Simulation summary

With LAK on r2SCAN geometries, we obtain for indium-doped germanium (Fd-3m) with a substitutional dopant concentration of 8.1×10²⁰ cm⁻³ (1.85 at.%) (periodic dopants in the neutral charge state, undoped r2SCAN lattice vectors, spin-orbit effects omitted, bottom of the conduction band taken at L) (remark: not checked against measurements) an energy difference between the valence band edge and the Fermi level (Ev − EF) of 0.349 eV and a CBM position above EF of 0.981 eV. Calculations on Ge (Fd-3m) with Ga on 0.463% of the Ge sites (2.0×10²⁰ cm⁻³) (periodic array of neutral dopants, at the undoped r2SCAN lattice, no spin-orbit coupling, conduction band edge taken at L) with r²SCAN (remark: not checked against measurements) yield a rigid-band EV − EF of the undoped host at the same hole density of 0.153 eV and a N(EF) of the undoped host with rigid bands at the same hole concentration of 2.1e+21 per eV per cm³. With TASK on r2SCAN geometries, we obtain for magnesium-doped InAs (F-43m) with a dopant concentration of 6.6×10²⁰ atoms/cm³ (3.7% of the indium replaced) (ordered doping with neutral centers, lattice parameters constrained to undoped r2SCAN+rVV10 values, excluding spin-orbit coupling) (remark: not checked against measurements) a rigid-band EV − EF of the undoped host at the same hole density of 0.210 eV and a N(EF) of the undoped host with rigid bands at the same hole concentration of 4.9e+21 per eV per cm³. Calculations on beryllium-doped InP (F-43m) with a dopant concentration of 3.1×10²⁰ atoms/cm³ (1.56% of the indium replaced) (ordered doping with neutral centers, lattice parameters constrained to undoped r2SCAN+rVV10 values, excluding spin-orbit coupling) with r²SCAN (remark: not checked against measurements) yield a rigid-band EV − EF of the undoped host at the same hole density of 0.112 eV and a N(EF) of the undoped host with rigid bands at the same hole concentration of 4.2e+21 per eV per cm³. Calculations on C-doped InP (F-43m, 6.25% of P sites substituted, 1.2×10²¹ cm⁻³) (ordered doping with neutral centers, lattice parameters constrained to undoped r2SCAN+rVV10 values, excluding spin-orbit coupling) with LAK on r2SCAN geometries (remark: not checked against measurements) yield an energy difference between the valence band edge and the Fermi level (Ev − EF) of 0.246 eV and a CBM position above EF of 1.619 eV. Calculations on silicon-doped GaAs (F-43m) with a dopant concentration of 8.1×10²⁰ atoms/cm³ (3.7% of the arsenic replaced) (periodic charge-neutral doping, pristine r2SCAN lattice constants, SOC not included) with r²SCAN (remark: not checked against measurements) yield a rigid-band EV − EF of the undoped host at the same hole density of 0.251 eV and a N(EF) of the undoped host with rigid bands at the same hole concentration of 5.1e+21 per eV per cm³. Calculations on Si₃Ge (P-4m2) at a substitutional B doping level of 1.5×10²¹/cm³ (4.17% of Si positions) (ordered alloy, periodic array of neutral dopants, site beside 4 Si, at the undoped r2SCAN lattice, site symmetry -42m, no spin-orbit coupling) with TASK on r2SCAN geometries (remark: not checked against measurements; another form is close in energy, and other methods may prefer it) yield a distance of EF below the VB edge (undoped host, equal number of holes, jellium countercharge) of 0.478 eV. With TASK on r2SCAN geometries, we obtain for indium-doped SiGe (F-43m) with a dopant concentration of 7.3×10²⁰ atoms/cm³ (3.12% of the germanium replaced) (ordered-alloy model without spin-orbit coupling, periodic arrangement of neutral dopant atoms, undoped bulk r2SCAN cell dimensions) (remark: not checked against measurements) an energy difference between the valence band edge and the Fermi level (Ev − EF) of 0.306 eV and a CBM position above EF of 1.293 eV. Calculations on 2H-WSe₂ (P63/mmc) with 6.25% of the Se atoms replaced by As (2.0×10²¹ cm⁻³) (layered crystal in bulk form, neutral dopant superlattice, r2SCAN+rVV10 cell parameters of the undoped host, SOC excluded) with r2SCAN on r2SCAN+rVV10 geometries (remark: not checked against measurements) yield a rigid-band EV − EF of the undoped host at the same hole density of 0.456 eV and a N(EF) of the undoped host with rigid bands at the same hole concentration of 1.2e+22 per eV per cm³. Calculations on Si3Ge (P-4m2) with B on 2.08% of the Ge sites (2.5×10²⁰ cm⁻³) (ordered alloy, periodic array of neutral dopants, at the undoped r2SCAN lattice, no spin-orbit coupling) with TASK on r2SCAN geometries (remark: not checked against measurements) yield a distance of EF below the VB edge (undoped host, equal number of holes, jellium countercharge) of 0.164 eV. Calculations on Si₃Ge (P-4m2) at a substitutional Al doping level of 1.5×10²¹/cm³ (4.17% of Si positions) (ordered alloy, periodic array of neutral dopants, site beside 2 Si and 2 Ge, at the undoped r2SCAN lattice, site symmetry mm2, no spin-orbit coupling) with r²SCAN (remark: not checked against measurements; another form is close in energy, and other methods may prefer it) yield an energy difference between the valence band edge and the Fermi level (Ev − EF) of 0.388 eV and a CBM position above EF of 0.854 eV. Calculations on magnesium-doped GaAs (F-43m) with a dopant concentration of 8.1×10²⁰ atoms/cm³ (3.7% of the gallium replaced) (periodic charge-neutral doping, pristine r2SCAN lattice constants, SOC not included) with LAK on r2SCAN geometries (remark: not checked against measurements) yield an energy difference between the valence band edge and the Fermi level (Ev − EF) of 0.230 eV and a CBM position above EF of 1.630 eV. With HSE06 on r2SCAN geometries, we obtain for cadmium-doped InP (F-43m) with a dopant concentration of 7.3×10²⁰ atoms/cm³ (3.7% of the indium replaced) (ordered doping with neutral centers, lattice parameters constrained to undoped r2SCAN+rVV10 values, excluding spin-orbit coupling) (remark: not checked against measurements) an energy difference between the valence band edge and the Fermi level (Ev − EF) of 0.208 eV and a CBM position above EF of 1.550 eV. With LAK on r2SCAN geometries, we obtain for Al-substituted Si₃Ge (P-4m2, 2.08% of Ge atoms replaced, dopant density 2.5×10²⁰ cm⁻³) (ordered-alloy model without spin-orbit coupling, periodic arrangement of neutral dopant atoms, undoped bulk r2SCAN cell dimensions) (remark: not checked against measurements) a distance of EF below the VB edge (undoped host, equal number of holes, jellium countercharge) of 0.143 eV. Calculations on V-doped 2H-MoS₂ (P63/mmc) with 4.17% of Mo sites substituted (7.7×10²⁰ cm⁻³) (layered crystal in bulk form, neutral dopant superlattice, r2SCAN+rVV10 cell parameters of the undoped host, SOC excluded) with TASK on r2SCAN+rVV10 geometries (remark: not checked against measurements) yield an energy difference between the valence band edge and the Fermi level (Ev − EF) of 0.364 eV and a CBM position above EF of 1.529 eV. Calculations on Si3Ge (P-4m2) with In on 0.694% of the Si sites (2.5×10²⁰ cm⁻³) (ordered alloy, periodic array of neutral dopants, site beside 2 Si and 2 Ge, at the undoped r2SCAN lattice, site symmetry mm2, no spin-orbit coupling) with LAK on r2SCAN geometries (remark: not checked against measurements; another form is close in energy, and other methods may prefer it) yield a rigid-band EV − EF of the undoped host at the same hole density of 0.143 eV and a N(EF) of the undoped host with rigid bands at the same hole concentration of 2.9e+21 per eV per cm³. Calculations on Si₃Ge (P-4m2) at a substitutional Al doping level of 1.5×10²¹/cm³ (12.5% of Ge positions) (ordered-alloy model without spin-orbit coupling, periodic arrangement of neutral dopant atoms, undoped bulk r2SCAN cell dimensions) with LAK on r2SCAN geometries (remark: not checked against measurements) yield a distance of EF below the VB edge (undoped host, equal number of holes, jellium countercharge) of 0.420 eV. With TASK on r2SCAN geometries, we obtain for boron-doped silicon (Fd-3m) with a substitutional dopant concentration of 9.2×10²⁰ cm⁻³ (1.85 at.%) (periodic charge-neutral doping, pristine r2SCAN lattice constants, SOC not included) (remark: not checked against measurements) a rigid-band EV − EF of the undoped host at the same hole density of 0.323 eV and a N(EF) of the undoped host with rigid bands at the same hole concentration of 4.5e+21 per eV per cm³. With TASK on r2SCAN geometries, we obtain for Be-substituted GaN (P63mc, Ga-site dopant fraction 6.25%, dopant concentration 2.7×10²¹ cm⁻³) (periodic charge-neutral doping, pristine r2SCAN lattice constants, SOC not included) (remark: not checked against measurements) a rigid-band EV − EF of the undoped host at the same hole density of 0.276 eV and a N(EF) of the undoped host with rigid bands at the same hole concentration of 1.5e+22 per eV per cm³. Calculations on B-substituted Si₃Ge (P-4m2, 2.08% of Si atoms replaced, dopant density 7.5×10²⁰ cm⁻³) (ordered alloy, periodic array of neutral dopants, site beside 4 Si, at the undoped r2SCAN lattice, site symmetry -42m, no spin-orbit coupling) with r²SCAN (remark: not checked against measurements; another form is close in energy, and other methods may prefer it) yield a distance of EF below the VB edge (undoped host, equal number of holes, jellium countercharge) of 0.284 eV. Calculations on silicon-doped GaAs (F-43m) with a dopant concentration of 3.4×10²⁰ atoms/cm³ (1.56% of the arsenic replaced) (periodic charge-neutral doping, pristine r2SCAN lattice constants, SOC not included) with TASK on r2SCAN geometries (remark: not checked against measurements) yield a rigid-band EV − EF of the undoped host at the same hole density of 0.151 eV and a N(EF) of the undoped host with rigid bands at the same hole concentration of 3.5e+21 per eV per cm³. Calculations on Be-doped GaAs (F-43m, 6.25% of Ga sites substituted, 1.4×10²¹ cm⁻³) (periodic charge-neutral doping, pristine r2SCAN lattice constants, SOC not included) with HSE06 on r2SCAN geometries (remark: not checked against measurements) yield a rigid-band EV − EF of the undoped host at the same hole density of 0.354 eV and a N(EF) of the undoped host with rigid bands at the same hole concentration of 6.2e+21 per eV per cm³. Calculations on P-doped 2H-WS₂ (P63/mmc) with 1% of S sites substituted (3.7×10²⁰ cm⁻³) (layered crystal in bulk form, neutral dopant superlattice, r2SCAN+rVV10 cell parameters of the undoped host, SOC excluded) with LAK on r2SCAN+rVV10 geometries (remark: not checked against measurements) yield an energy difference between the valence band edge and the Fermi level (Ev − EF) of 0.254 eV and a CBM position above EF of 1.407 eV. With TASK on r2SCAN+rVV10 geometries, we obtain for P-doped 2H-MoS₂ (P63/mmc) with 1% of S sites substituted (3.7×10²⁰ cm⁻³) (layered crystal in bulk form, neutral dopant superlattice, r2SCAN+rVV10 cell parameters of the undoped host, SOC excluded) (remark: not checked against measurements) a distance of EF below the VB edge (undoped host, equal number of holes, jellium countercharge) of 0.252 eV.